Mn4AsCl5 in P2/m
functional: r2SCAN+U+rVV10
maximum on-site magnetic moment: 4.39 μ_B
μ0M: 0.00 T
magnetic energy difference ΔE = E_other − EFM (lowest-energy other order): -62 meV per magnetic atom

sodium ferrate(V) (Na3FeO4) in P2/c
functional: r2SCAN+U
cell volume per atom: 11.0 A^3/atom

Zr2FeCo3Si4 in P-4m2
functional: DFT-r2SCAN
E_form: -0.69 eV atom⁻¹

RhVO4H in P2/m, double counting: following, kelvin: 600
functional: PBEsol+DMFT at 600 K
share of the density of states projected onto magnetic ions at the poorer gap edge in dynamical mean-field theory (0 if there is no gap or a wide band sets it): 0.0 %

CsBaBr3 in Cmcm
functional: r2SCAN with spin-orbit coupling
valence-band-edge spin splitting calculated with r²SCAN: 0.000 meV
r2SCAN Rashba coefficient αR at the valence band maximum: 0.00 eV Å
CBM spin splitting (r2SCAN): 0.000 meV
CBM Rashba splitting parameter calculated with r²SCAN: 0.00 eV Å
valley splitting energy at the top of the valence band with the r2SCAN meta-GGA: 0.000 meV

potassium pyrosulfate (K2S2O7) in C2
functional: DFT-r2SCAN
total magnetic moment per atom: 0.00 Bohr magnetons per atom

Na4Mn2O5 in Fddd
functional: DFT-r2SCAN
maximum on-site magnetic moment: 3.11 μ_B
μ0M: 0.00 T
magnetic energy difference ΔE = E_other − EFM (lowest-energy other order): -149 meV per magnetic atom

ScFeCo2B2 in Cmmm
functional: DFT-PBE
cell volume per atom: 10.4 A^3/atom

NiV2Br6 in R-3
functional: r2SCAN+rVV10
cell volume per atom: 24.5 A^3/atom

K5Pb3As3 in Pnma
functional: DFT-HSE06
theoretical energy gap: 1.17 eV

vanadium dioxyfluoride (VO2F) in Pmn21
functional: r2SCAN+U
E_form: -2.43 eV atom⁻¹

LiPbBr3 in Pnma
functional: r2SCAN+rVV10
total magnetic moment per atom: 0.00 Bohr magnetons per atom